Benchmark for VFeO3 (R-3)

Lattice constant c. Calculations give 13.97 Å with PBE+U. Experiment gives 13.735 Å (ilmenite).

Lattice constant a. Calculations give 5.12 Å with PBE+U. Measurements give 5.026 Å (ilmenite).